Computed values

Task: estimate the PBEsol result for an Ir substitutional on Co (site 2 of 4) in Co8HfMg3 (P3m1, No. 156) (1 in 24).
Answer: a-axis lattice constant 4.756 Å, unit cell dimension c 7.864 Å, average bond length at the dopant site (6 nearest neighbors) 2.468 Å and relative change in volume per atom 1.109 %